DFT results

CdZnTe2 (P-4m2); r2SCAN+rVV10; shear modulus: 18.1 GPa; Young's modulus: 48 GPa
lizardite-1T (Mg3Si2O5(OH)4); r2SCAN+rVV10; shear modulus: 36 GPa; Young's modulus: 93 GPa; vs measured: Mg3Si2O5(OH)4 (chrysotile): Young's modulus = 160 GPa (asbestos fibre, tensile)
ordered Hf0.5Zr0.5O2 (P21, No. 4); DFT (r2SCAN); shear modulus: 112 GPa; Young's modulus: 287 GPa
Sc7Ge2Te2 (C2/m, No. 12); DFT (r2SCAN); shear modulus: 44 GPa; Young's modulus: 112 GPa